Computed values

| Compound | Symmetry | Case | Functional | Remark | Result |
|---|---|---|---|---|---|
| silicon-I | - | defect pair of a substitutional Al impurity and a substitutional Pt impurity, most favourable atomic arrangement for each defect charge | DD-r2SCAN | - | P_min (q = 0), lowest principal value of the elastic dipole tensor P_ij (P > 0 for expansion) -2.1 eV; second-largest principal component of the elastic dipole tensor for charge state 0 (positive if the defect expands the lattice) -0.1 eV; highest principal component of the elastic dipole tensor, P_max (charge state 0, positive for expansion of the host) 8.1 eV |
| wurtzite gallium nitride | P63mc | defect pair of a Li dopant on a Ga site and a Zn dopant on a Ga site, most favourable atomic arrangement for each defect charge | DD-r2SCAN | the pair may not be bound; not checked against measurements | min eig(P_ij), elastic dipole tensor, q = -3, E_F − E_VBM = 0 (positive for expansion) 4.0 eV; intermediate principal value of the elastic dipole tensor (positive = expansive) for charge state -3, Fermi level at the VBM 4.2 eV; maximum eigenvalue of the elastic dipole tensor P_ij for q = -3 and E_F = E_VBM (positive = expansive) 10.7 eV |
| zinc blende indium phosphide | F-43m | defect pair of a S dopant on a P site and a missing In atom, most favourable atomic arrangement for each defect charge | DFT-HSE06 | - | min eig(P_ij), elastic dipole tensor, q = -1, E_F − E_VBM = 0 (positive for expansion) -8.3 eV; intermediate principal value of the elastic dipole tensor (positive = expansive) for charge state -1, Fermi level at the VBM -5.0 eV; maximum eigenvalue of the elastic dipole tensor P_ij for q = -1 and E_F = E_VBM (positive = expansive) -3.2 eV |
| C-type yttrium oxide | - | defect pair of a Ca dopant on an Y site and a N dopant on an O site, most favourable atomic arrangement for each defect charge | DD-r2SCAN | the supercell may bias an open shell's anisotropy; not checked against measurements | min eig(P_ij), elastic dipole tensor, q = -1, E_F − E_VBM = 0 (positive for expansion) 4.3 eV; intermediate principal value of the elastic dipole tensor (positive = expansive) for charge state -1, Fermi level at the VBM 5.8 eV; maximum eigenvalue of the elastic dipole tensor P_ij for q = -1 and E_F = E_VBM (positive = expansive) 8.4 eV |
| zinc blende cadmium telluride | - | defect pair of a missing Cd atom and a missing Te atom, most favourable atomic arrangement for each defect charge | DFT-r2SCAN | not checked against measurements | min eig(P_ij), elastic dipole tensor, q = +2, E_F − E_VBM = 0 (positive for expansion) 3.4 eV; intermediate principal value of the elastic dipole tensor (positive = expansive) for charge state +2, Fermi level at the VBM 6.1 eV; maximum eigenvalue of the elastic dipole tensor P_ij for q = +2 and E_F = E_VBM (positive = expansive) 9.0 eV |
| 4H-silicon carbide | - | defect pair of a S dopant on a C site and the C self-interstitial, most favourable atomic arrangement for each defect charge | DFT-r2SCAN | not checked against measurements | min eig(P_ij), elastic dipole tensor, q = +1, E_F − E_VBM = 0 (positive for expansion) 12.3 eV; intermediate principal value of the elastic dipole tensor (positive = expansive) for charge state +1, Fermi level at the VBM 25.1 eV; maximum eigenvalue of the elastic dipole tensor P_ij for q = +1 and E_F = E_VBM (positive = expansive) 53.6 eV |
| diamond-cubic germanium | - | defect pair of a substitutional Bi impurity and a substitutional C impurity, most favourable atomic arrangement for each defect charge | DD-r2SCAN | - | min eig(P_ij), elastic dipole tensor, q = -1, E_F − E_VBM = 0 (positive for expansion) -6.5 eV; intermediate principal value of the elastic dipole tensor (positive = expansive) for charge state -1, Fermi level at the VBM -6.5 eV; maximum eigenvalue of the elastic dipole tensor P_ij for q = -1 and E_F = E_VBM (positive = expansive) 8.2 eV |
| zinc-blende ZnSe | F-43m | interstitial Se, in its lowest form at each charge | DFT-HSE06 | not checked against measurements | min eig(P_ij), elastic dipole tensor, q = +1, E_F − E_VBM = 0 (positive for expansion) 9.8 eV; intermediate principal value of the elastic dipole tensor (positive = expansive) for charge state +1, Fermi level at the VBM 13.6 eV; maximum eigenvalue of the elastic dipole tensor P_ij for q = +1 and E_F = E_VBM (positive = expansive) 14.8 eV |
| alpha-alumina | - | interstitial Au, in the lowest-lying minimum on its diffusion path | DFT-PBEsol | not checked against measurements | min eig(P_ij), elastic dipole tensor, q = +1, E_F − E_VBM = 0 (positive for expansion) 27.1 eV; intermediate principal value of the elastic dipole tensor (positive = expansive) for charge state +1, Fermi level at the VBM 31.1 eV; maximum eigenvalue of the elastic dipole tensor P_ij for q = +1 and E_F = E_VBM (positive = expansive) 48.0 eV |
| ZrSiO4 | I41/amd | Y on Zr's site next to Y on Zr's site, in its lowest form at each charge | DFT-HSE06 | the spin is unsure; the supercell may bias an open shell's anisotropy; not checked against measurements | P_min (q = 0), lowest principal value of the elastic dipole tensor P_ij (P > 0 for expansion) 20.5 eV; second-largest principal component of the elastic dipole tensor for charge state 0 (positive if the defect expands the lattice) 25.2 eV; highest principal component of the elastic dipole tensor, P_max (charge state 0, positive for expansion of the host) 29.7 eV |
| alpha-quartz SiO2 | P3221 | Sn on Si's site next to interstitial H, in its lowest form at each charge | DFT-r2SCAN | depends on the cell's size; not checked against measurements | min eig(P_ij), elastic dipole tensor, q = -1, E_F − E_VBM = 0 (positive for expansion) 5.4 eV; intermediate principal value of the elastic dipole tensor (positive = expansive) for charge state -1, Fermi level at the VBM 9.0 eV; maximum eigenvalue of the elastic dipole tensor P_ij for q = -1 and E_F = E_VBM (positive = expansive) 18.0 eV |
| wurtzite AlN | P63mc | Hf on Al's site next to S on N's site, in its lowest form at each charge | DD-r2SCAN | not checked against measurements | P_min (q = 0), lowest principal value of the elastic dipole tensor P_ij (P > 0 for expansion) 27.0 eV; second-largest principal component of the elastic dipole tensor for charge state 0 (positive if the defect expands the lattice) 30.5 eV; highest principal component of the elastic dipole tensor, P_max (charge state 0, positive for expansion of the host) 30.5 eV |
| bcc tantalum | - | defect pair of a substitutional Ag impurity and a single vacancy, in the lowest-lying minimum on its diffusion path | DFT-PBEsol | this method missed its lab check | lowest principal value of the force dipole tensor (positive when it dilates the crystal) -12.0 eV; middle principal value of the elastic dipole tensor P_ij (positive = expands the crystal) -12.0 eV; elastic dipole tensor, max. principal value (> 0 for expansion) -10.7 eV |
| cubic boron arsenide | F-43m | defect pair of a Si dopant on an As site and interstitial H, most favourable atomic arrangement for each defect charge | DD-r2SCAN | not checked against measurements | P_min (q = 0), lowest principal value of the elastic dipole tensor P_ij (P > 0 for expansion) 1.4 eV; second-largest principal component of the elastic dipole tensor for charge state 0 (positive if the defect expands the lattice) 2.1 eV; highest principal component of the elastic dipole tensor, P_max (charge state 0, positive for expansion of the host) 8.8 eV |
| cubic gallium arsenide | - | defect pair of a Si dopant on a Ga site and a missing Ga atom, most favourable atomic arrangement for each defect charge | DFT-r2SCAN | - | min eig(P_ij), elastic dipole tensor, q = -2, E_F − E_VBM = 0 (positive for expansion) -8.9 eV; intermediate principal value of the elastic dipole tensor (positive = expansive) for charge state -2, Fermi level at the VBM -8.5 eV; maximum eigenvalue of the elastic dipole tensor P_ij for q = -2 and E_F = E_VBM (positive = expansive) -7.3 eV |
| monoclinic hafnium oxide | - | defect pair of a S dopant on an O site and interstitial H, most favourable atomic arrangement for each defect charge | DFT-r2SCAN | not checked against measurements | min eig(P_ij), elastic dipole tensor, q = -1, E_F − E_VBM = 0 (positive for expansion) 1.6 eV; intermediate principal value of the elastic dipole tensor (positive = expansive) for charge state -1, Fermi level at the VBM 11.1 eV; maximum eigenvalue of the elastic dipole tensor P_ij for q = -1 and E_F = E_VBM (positive = expansive) 21.9 eV |
| bixbyite indium oxide | - | defect pair of a N dopant on an O site and a Ti dopant on an In site, most favourable atomic arrangement for each defect charge | DD-r2SCAN | not checked against measurements | P_min (q = 0), lowest principal value of the elastic dipole tensor P_ij (P > 0 for expansion) -7.6 eV; second-largest principal component of the elastic dipole tensor for charge state 0 (positive if the defect expands the lattice) -7.0 eV; highest principal component of the elastic dipole tensor, P_max (charge state 0, positive for expansion of the host) -6.6 eV |
| tetragonal rutile tin dioxide | - | defect pair of a F dopant on an O site and an In dopant on a Sn site, most favourable atomic arrangement for each defect charge | HSEsol | the supercell may bias an open shell's anisotropy; not checked against measurements | min eig(P_ij), elastic dipole tensor, q = +1, E_F − E_VBM = 0 (positive for expansion) -1.9 eV; intermediate principal value of the elastic dipole tensor (positive = expansive) for charge state +1, Fermi level at the VBM 9.2 eV; maximum eigenvalue of the elastic dipole tensor P_ij for q = +1 and E_F = E_VBM (positive = expansive) 15.3 eV |
| hexagonal La2O3 | P-3m1 | Y on La's site next to interstitial O, in its lowest form at each charge | DFT-r2SCAN | not checked against measurements | P_min (q = 0), lowest principal value of the elastic dipole tensor P_ij (P > 0 for expansion) 0.1 eV; second-largest principal component of the elastic dipole tensor for charge state 0 (positive if the defect expands the lattice) 4.0 eV; highest principal component of the elastic dipole tensor, P_max (charge state 0, positive for expansion of the host) 9.6 eV |
| HfZrO4 | Pc | C on O's site next to W on Hf's site, an ordered alloy, in its lowest form at each charge | DFT-HSE06 | not checked against measurements | min eig(P_ij), elastic dipole tensor, q = -2, E_F − E_VBM = 0 (positive for expansion) 3.2 eV; intermediate principal value of the elastic dipole tensor (positive = expansive) for charge state -2, Fermi level at the VBM 10.0 eV; maximum eigenvalue of the elastic dipole tensor P_ij for q = -2 and E_F = E_VBM (positive = expansive) 16.5 eV |
| alpha-calcium fluoride | - | defect pair of a Li dopant on a Ca site and a missing Ca atom, in the lowest-lying minimum on its diffusion path | DFT-HSE06 | the pair may not be bound; not checked against measurements | min eig(P_ij), elastic dipole tensor, q = -3, E_F − E_VBM = 0 (positive for expansion) 13.3 eV; intermediate principal value of the elastic dipole tensor (positive = expansive) for charge state -3, Fermi level at the VBM 13.3 eV; maximum eigenvalue of the elastic dipole tensor P_ij for q = -3 and E_F = E_VBM (positive = expansive) 14.0 eV |
| carbon (C) | Fd-3m | defect pair of a substitutional Al impurity and a substitutional Si impurity, most favourable atomic arrangement for each defect charge | DD-r2SCAN | the pair may not be bound | P_min (q = 0), lowest principal value of the elastic dipole tensor P_ij (P > 0 for expansion) 29.7 eV; second-largest principal component of the elastic dipole tensor for charge state 0 (positive if the defect expands the lattice) 63.0 eV; highest principal component of the elastic dipole tensor, P_max (charge state 0, positive for expansion of the host) 63.0 eV |
| WC-type tantalum nitride | - | defect pair of a Zr dopant on a Ta site and a missing Ta atom, in the lowest-lying minimum on its diffusion path | DFT-r2SCAN | a rival form or path lies close; not checked against measurements | lowest principal value of the force dipole tensor (positive when it dilates the crystal) -16.5 eV; middle principal value of the elastic dipole tensor P_ij (positive = expands the crystal) 2.0 eV; elastic dipole tensor, max. principal value (> 0 for expansion) 7.1 eV |
| nickel (Ni) | Fm-3m | defect pair of a substitutional In impurity and a single vacancy, in the lowest-lying minimum on its diffusion path | DFT-PBEsol | the same calculation in RPBE missed its lab check | lowest principal value of the force dipole tensor (positive when it dilates the crystal) 3.0 eV; middle principal value of the elastic dipole tensor P_ij (positive = expands the crystal) 7.2 eV; elastic dipole tensor, max. principal value (> 0 for expansion) 8.5 eV |